orthorhombic In5Ir [Pmma] by r2SCAN meta-GGA -> first-neighbor distance r(Ir–In) 2.66 Å